Q: What does DFT-r2SCAN give for Sb5Te4 (P-3m1)?
A: The net magnetization is 0.00 Bohr magnetons per atom.